Computed values

amorphous gallium zinc oxide with an atomic Ga:Zn ratio of 1:1, Ga atom (bonded to 4 O; 3.61 Å from the defect) at interstitial H (charge -1; as H on metal; nearest metals Zn at 1.7 Å, Zn at 1.7 Å, Zn at 3.2 Å, Ga at 3.3 Å and Ga at 3.3 Å) by HSE06 on r2SCAN geometries (remark: such values missed their lab check; a learned potential made the glass; usually not the lowest form at this charge) => ⁷¹Ga quadrupole coupling constant (C_Q) -13.9 MHz